Task: estimate the GGA-PBEsol result for TiYGe (P4/nmm).
Answer: mean energy of a set of vacancies 2.47 eV

Task: estimate the r²SCAN result for Ta30N49 (Cm).
Answer: net magnetic moment 0.00 μB per atom

Q: What does r²SCAN give for lanarkite-type MoPb2O5?
A: The shear modulus is 16 GPa and the Young's modulus is 42 GPa.

Task: estimate the HSE result for GaKGeSe4 (I-4).
Answer: calculated band gap 2.78 eV
In experiments on GaKGeSe4 (monoclinic), the band gap is 2.32 eV.

Q: What does r²SCAN give for Cu5Ba2Si2(001) surface (C2/m)?
A: The work function is 1.86 eV.

Task: estimate the r²SCAN result for Hf2MgCaN4 (P2/c).
Answer: density 8.24 g/cm³, energy above competing phases 67 meV/atom and cohesive energy 6.14 eV/atom

Q: What does r2SCAN+rVV10 give for Tl2Se (P-3m1)?
A: The formation energy is -0.41 eV per atom.
In experiments on Tl2Se (phase not stated), the formation enthalpy is -94.1 kJ/mol (298.15 K).

Task: estimate the G0W0 with spin-orbit coupling result for Bi4TlK5Se2S8 (R-3m).
Answer: calculated band gap 1.09 eV

Task: estimate the HSEsol result for Ti3AgSe6 (P-31m).
Answer: volume 21.5 Å³ per atom

Q: What does r²SCAN give for RbCaAu2As2 (P-6m2)?
A: The density is 7.08 g/cm³, the energy above competing phases is 29 meV/atom, the cohesive energy is 3.30 eV/atom and the states at Fermi level is 0.36 per eV per atom.

Task: estimate the r²SCAN result for Mg3RuGa2 (Immm).
Answer: net magnetic moment 0.00 μB per atom

Task: estimate the r2SCAN+rVV10 result for TiAg2BaS4 (I222).
Answer: net magnetic moment 0.00 μB per atom

Q: What does HSE give for LuCaLi3SiN4 (C2/m)?
A: The calculated band gap is 2.43 eV.

Task: estimate the r²SCAN result for CaPdC3 (P6/mmm).
Answer: bulk modulus 121 GPa

Task: estimate the HSE result for K2P3 (Fmmm).
Answer: calculated least direct gap 1.27 eV

Task: estimate the r2SCAN+rVV10 result for Hf2CsPTe2 (P-3m1) (remark: with spin-orbit coupling).
Answer: energy above competing phases 43 meV/atom